| Crystal | Symmetry | System | Functional | Result |
|---|---|---|---|---|
| 2H-WTe2 | P63/mmc | two-dimensional crystal, 1L nanosheet | r2SCAN+rVV10 | mean NN distance 2.721 Å; geometric thickness (center to center of the outermost atoms) 3.596 Å; lattice parameter a 3.538 Å |
| Hf2ZrNb2S10 | Cm | two-dimensional crystal, 2L | PBE+D3(BJ) | mean NN distance 2.502 Å; geometric thickness (center to center of the outermost atoms) 8.841 Å; mean interlayer d-spacing 5.747 Å |
| (001)-oriented HfO2 surface | Pbca | t_film = 5.1 Å | DFT-PBE | mean NN distance 2.020 Å; slab thickness between the outermost nuclei 4.263 Å; separation of the closest pair of atoms 1.956 Å |
| GeSb2Se2Te2 | R3m | sheet, 1 layer | rev-vdW-DF2 | mean NN distance 2.895 Å; geometric thickness (center to center of the outermost atoms) 10.77 Å; lattice parameter a 4.123 Å |
| (010)-oriented ordered NiGe0.5Si0.5 surface | P21/m | t_film = 6.7 Å | DFT-PBEsol | mean NN distance 2.266 Å; slab thickness between the outermost nuclei 5.231 Å; separation of the closest pair of atoms 2.234 Å |
| (11-20)-oriented ilmenite-type MgSiO3 surface | - | t_film = 4.8 Å | DFT-PBE | mean NN distance 1.771 Å; slab thickness between the outermost nuclei 4.248 Å; separation of the closest pair of atoms 1.675 Å |
| (100)-oriented Hf2Pd surface | I4/mmm | t_film = 9.8 Å | DFT-PBEsol | mean NN distance 2.773 Å; slab thickness between the outermost nuclei 7.934 Å; separation of the closest pair of atoms 2.732 Å |
| 3R-MoSSe | R3m | sheet, 5 layers | PBE+D3(BJ) | mean NN distance 2.445 Å; geometric thickness (center to center of the outermost atoms) 27.91 Å; mean interlayer d-spacing 6.168 Å |
| (10-10)-oriented ZnTe surface | P63mc | t_film = 3.7 Å | DFT-PBEsol | mean NN distance 2.559 Å; slab thickness between the outermost nuclei 2.479 Å; separation of the closest pair of atoms 2.557 Å |
| (010)-oriented HfWO4 surface | Cmmm | t_film = 3.5 Å | DFT-PBEsol | mean NN distance 1.984 Å; slab thickness between the outermost nuclei 2.451 Å; separation of the closest pair of atoms 1.946 Å |
| 2H-SnS2 | - | two-dimensional crystal, 3L | PBE+D3(BJ) | mean NN distance 2.583 Å; geometric thickness (center to center of the outermost atoms) 14.60 Å; mean interlayer d-spacing 5.815 Å |
| (100)-oriented In2GaSb3 surface | I-4m2 | t_film = 4.5 Å | DFT-PBEsol | mean NN distance 2.710 Å; slab thickness between the outermost nuclei 2.988 Å; separation of the closest pair of atoms 2.613 Å |